Ta [P4_2/mnm], substitutional chromium (Cr_{Ta}), lowest-energy inequivalent site by RPBE on r²SCAN geometries → magnetic moment of Cr 0 μB
tantalum boride TaB2 [P6/mmm], vacancy-mediated migration of chromium, replacing tantalum, with a tantalum-site vacancy as its partner by RPBE on r²SCAN geometries → magnetic moment of Cr (at the transition state) 0.98 μB